When Au3Pd2 intermetallic in Immm is calculated with PBEsol+DMFT, the largest local d moment surviving at long times in the paramagnet is 0.018 μB, the largest instantaneous d-electron local moment is 0.630 μB and the quasiparticle mass enhancement is 1.031.